{"compound": "Ge2 Se3 Sn2 Te5", "space_group": "#1", "method": "PBEsol", "average distance between Te and its 2 nearest neighbours [Å]": 2.694}
{"compound": "As2 O2 Sr2 Te3", "space_group": "#12", "method": "r²SCAN", "average distance between Te and its 2 nearest neighbours [Å]": 2.927}
{"compound": "Al1 Ga3 S2 Se1 Te3", "space_group": "#8", "method": "r²SCAN", "average distance between Te and its 2 nearest neighbours [Å]": 2.597, "average distance between S and its 2 nearest neighbours [Å]": 2.357}
{"compound": "gallium(III) telluride", "space_group": "#9", "method": "HSE06", "average distance between Te and its 2 nearest neighbours [Å]": 2.636}
{"compound": "In2 S2 Sn1 Te3", "space_group": "#1", "method": "PBEsol", "average distance between Te and its 2 nearest neighbours [Å]": 2.772}
{"compound": "Cs2V2TeSSe4", "space_group": "P1", "method": "r²SCAN", "average distance between Te and its 2 nearest neighbours [Å]": 2.558}